Calculations on tin telluride (SnTe5) (space group No. 63) with PBE+D3(BJ) (remark: doubtful) yield a density of states within about 0.4 eV of the Fermi energy of 0.540 states/eV per atom.